Calculations on CePt4Ge12 [Im-3] with r2SCAN meta-GGA yield a Fermi-level DOS including spin-orbit effects of 0.68 per eV per atom.
With r2SCAN meta-GGA, we obtain for Ir$_4$FeY$_2$B$_4$ [Fmmm] a calculated band gap including spin-orbit coupling of 0.00 eV.
With r²SCAN+rVV10, we obtain for C$_4$H$_{12}$Cl$_4$S$_2$Zr [Cc] a m*$_h$ (2° off [101]) of 5.2 m0, a hole mass along the b-axis of 10 m0 and a m*$_h$ (19° off [10−1]) of 18 m0.
Calculations on SrNiGe3 [I4mm] with r2SCAN meta-GGA yield an EFG tensor eigenvalue V$_{zz}$ for Sr of 1.38 ×10²¹ V/m², a η$_Q$(Sr) of 0.00, a Sr quadrupolar coupling magnitude of 10.2 MHz, a highest-frequency Sr NQR line of 1.69 MHz, an EFG tensor eigenvalue V$_{zz}$ for Ni of -2.10 ×10²¹ V/m² and a η$_Q$(Ni) of 0.00.
Calculations on GaAuHf$_4$N$_2$ [P-6m2] with r2SCAN meta-GGA yield a R(450 nm) of 50 %, a R(550 nm) of 53 %, a R(633 nm) of 56 % and a R(650 nm) of 57 %.
Calculations on SrP$_6$N$_{12}$H$_4$ [Fmm2] with r²SCAN shifted to the HSE06 gap yield a RI at 589 nm (along a) of 1.91, a RI at 589 nm (along b) of 1.89 and a RI at 589 nm (along c) of 1.92.
With r2SCAN meta-GGA, we obtain for InSbS$_4$ [Imma] an In 5s electron count per atom (filled states) of 0.9, a centroid of the occupied In 5s PDOS (E$_{VBM}$ = 0) of -5.88 eV, an In 5p electron count per atom (filled states) of 1.6, a Sb 5s electron count per atom (filled states) of 1.4, a centroid of the occupied Sb 5s PDOS (E$_{VBM}$ = 0) of -10.18 eV and a Sb 5p electron count per atom (filled states) of 2.5.
Calculations on Zn$_4$OF$_6$ [P4$_2$/nmc] with r²SCAN shifted to the HSE06 gap yield a long-wavelength refractive index of 1.61, an electronic dielectric constant of 2.58, a refractive index at 589 nm of 1.62, a long-wavelength Δn of 0.005, an optical anisotropy Δn (589 nm) of 0.006 and an Abbe's number of 66.
With r²SCAN+U shifted to the HSE06 gap, we obtain for AlNiTlF$_6$ [P312] a RI at 589 nm (polarization ⊥ c) of 1.55 and a RI at 589 nm (along c) of 1.54.
With r²SCAN+rVV10, we obtain for ScYCa$_2$Te$_4$ [P2/m] a shear modulus G of 32.5 GPa, a Young's modulus of elasticity of 81.1 GPa, a Poisson's ratio σ of 0.25, a calculated density of 5.16 g/cm^3, a bulk modulus −V(∂P/∂V) of 53.7 GPa and an elastic anisotropy (universal index) of 1.4.
Calculations on Bi2InTe4 [R-3m] with r²SCAN+rVV10 yield a bulk resistivity times mean free path along the axis where the product is largest of 40.6 ×10⁻¹⁶ Ω m².
With r²SCAN+rVV10 shifted to the HSE06 gap, we obtain for ReKO$_2$F$_4$ [P-42$_1$m] a direct absorption onset at α = 1 μm⁻¹ of 5.10 eV, a calculated blueshift of the absorption onset from the bandgap of 0.01 eV, a direct absorption onset at α = 10 μm⁻¹ of 6.06 eV, an α at 589 nm (direct transitions only) of 0.00 per μm and a theoretical maximum power conversion efficiency of a 0.5 μm thick solar cell from direct absorption of 0.0 %.
With r²SCAN shifted to the HSE06 gap, we obtain for PtGeSe [P2$_1$3] a long-wavelength refractive index of 4.32, an electronic dielectric constant of 18.6, a refractive index at 589 nm of 5.98, a direct absorption onset at α = 1 μm⁻¹ of 1.56 eV, a calculated blueshift of the absorption onset from the bandgap of 0.47 eV and a direct absorption onset at α = 10 μm⁻¹ of 1.63 eV.
With r2SCAN meta-GGA, we obtain for MoBaTeO$_5$F$_2$ [P2$_1$/c] a pressure coefficient of the band gap dE_g/dP of -57.2 meV/GPa, a calculated band gap volume deformation potential of 2.13 eV, a calculated derivative of the smallest direct gap with respect to ln V of 2.13 eV and a bulk modulus −V(∂P/∂V) of 37.3 GPa.
With r²SCAN+rVV10, we obtain for C$_{28}$H$_{18}$Br$_4$CoF$_2$N$_2$O$_2$ [C2] an energy above hull (E$_{hull}$) of 310 meV atom⁻¹, an atomization energy per atom of 5.13 eV/atom and a calculated density of 2.15 g/cm^3.
Calculations on Ga$_2$Ir$_2$Sc [P4/mbm] with r2SCAN meta-GGA yield an unscreened free-carrier plasma energy ħω_p of 5.08 eV, a minimum unscreened plasma energy over polarizations of 4.91 eV, a lowest plasmon energy of 19.49 eV, a quasi-static Q$_{LSPR}$ (−ε$_1$/ε$_2$) at 633 nm of 0.18, an absorptance averaged over the solar spectrum in the opaque limit of 42 % and a T$_{lum}$ (film thickness 10 nm) of 31 %.
With r2SCAN meta-GGA, we obtain for Pt$_{14}$RhCr [P4/mmm] a minimum Cr–Pt interatomic distance of 2.74 angstrom, a closest Pt–Pt contact distance of 2.74 angstrom and a minimum Rh–Pt interatomic distance of 2.75 angstrom.
Calculations on BiBa$_6$Sb$_2$As [P2$_1$/c] with r²SCAN+rVV10 shifted to the HSE06 gap yield a long-wavelength refractive index of 2.87, an electronic dielectric constant of 8.22, a refractive index at 589 nm of 3.80, a long-wavelength Δn of 0.090, an optical anisotropy Δn (589 nm) of 0.125 and a direct absorption onset at α = 1 μm⁻¹ of 1.36 eV.
With r2SCAN meta-GGA, we obtain for TaTiGe$_2$Sb$_2$ [P4mm] a bulk modulus of 122 GPa.
Calculations on hexagonal Gd3MgAlS7 [No. 173] with r2SCAN meta-GGA yield a VB1–VB2 splitting in the spin channel of the VBM of 0.00 eV.
With r²SCAN+rVV10, we obtain for C$_2$H$_5$N$_3$O$_4$S$_2$ [P2$_1$2$_1$2$_1$] a calculated minimum vertical gap between the valence and conduction bands of 4.35 eV.
Calculations on beta-Sr$_2$GeN$_2$ with r2SCAN meta-GGA (remark: metallic, and in good metals electrons carry most of the heat) yield a bulk modulus divided by modulus of rigidity of 1.75, a longitudinal elastic wave velocity (v$_l$) of 4.92 km/s, a transverse elastic wave velocity v$_t$ of 2.80 km/s, a Debye velocity of 3.12 km/s, a θ$_D$ of 349 K and a minimum lattice thermal conductivity κ$_{min}$ of 0.83 W/mK.
With r²SCAN+rVV10, we obtain for C$_{12}$H$_{14}$Cl$_2$N$_2$O$_8$ [P-1] an effective electron mass at 6° to the [011] direction of 0.98 m0 and an electron effective mass m$_e$* (23° off the b-axis) of 2.5 m0.
Calculations on MgCd2O3 [P-3m1] with r²SCAN + SOC yield an energy separation of the spin-split valence bands of 0.00 meV, a coefficient α of the SOC-induced valence-band spin splitting of 0.00 eV Å, a spin splitting Δ$_{CB}$ of 0.00 meV and a linear spin-splitting coefficient of the conduction band of 0.00 eV Å.
With r²SCAN+U, we obtain for NpRb$_2$CsBr$_6$ [P2$_1$/c] an average volume per atom of 42.7 Å^3/atom.
Calculations on Ga$_3$Pt$_2$Mg$_2$ [C2/m] with r2SCAN meta-GGA yield a width of the energy range where the principal components of Re ε differ in sign of 0.00 eV and a mean ε2 over 800–2500 nm (interband only, no Drude term) of 27.
With r2SCAN meta-GGA, we obtain for CoCaSi$_3$ [Cmmm] an average Bader charge of Ca of 1.36 e, an average Bader charge of Co of -0.95 e and an average Bader charge of Si of -0.14 e.
With r2SCAN meta-GGA, we obtain for In$_2$LaCa [I4/mmm] a free-carrier plasma frequency of 2.53 eV, an rms Fermi velocity ⟨v_F²⟩^(1/2) of 4.43 ×10⁵ m/s, a ρλ of 38.1 ×10⁻¹⁶ Ω m², an ω$_p$,min of 2.38 eV, a ħω_p (max) of 2.79 eV and a figure of merit ρλ along the optimal transport axis of 32.7 ×10⁻¹⁶ Ω m².
With r2SCAN meta-GGA, we obtain for TmNaP$_2$O$_7$ [C2] a minimum P–O interatomic distance of 1.51 angstrom, a minimum Tm–O interatomic distance of 2.18 angstrom and a minimum Na–O interatomic distance of 2.32 angstrom.
Calculations on Cr$_4$Ta$_2$C$_3$As$_3$ [C2/c] with r2SCAN meta-GGA yield a Ta 5d partial density of states at the Fermi level per eV per Ta atom of 0.78, a Cr 3d partial density of states at the Fermi level per eV per Cr atom of 0.75, a C 2p partial density of states at the Fermi level per eV per C atom of 0.13, an As 4s partial density of states at the Fermi level per eV per As atom of 0.015 and an As 4p partial density of states at the Fermi level per eV per As atom of 0.21.
Calculations on AlErTeO$_6$ [P-31c] with r2SCAN meta-GGA yield an electron effective mass in the ab plane of 0.52 m0 and a c-axis electron effective mass of 0.71 m0.
With r2SCAN meta-GGA, we obtain for BiAu5S4 [P-1] a Fermi-level DOS including spin-orbit effects of 0.03 per eV per atom.